Computed values

When Pb₂MgSe₃ (lead magnesium selenide) [#62] is calculated with HSE, the calculated smallest valence-to-conduction band separation at the same k-point is 2.18 eV and the calculated band-gap energy (incl. SOC) is 1.74 eV. When a (011̄3)-oriented surface of LaCu₃As₂ (lanthanum copper arsenide) [#164] is calculated with r²SCAN, the surface formation energy is 0.76 J m⁻². When Ti₅Nb₄Pt₆B₁₈ (titanium niobium platinum boride) [#187] is calculated with r²SCAN, the net spin moment is 0.00 μB/atom. We ran r²SCAN on a (011̄)-oriented surface of Al₄Sn₃Ta₃S₂₀ (aluminum tin tantalum sulfide) [#1] and found that its surface formation energy is 0.13 J m⁻².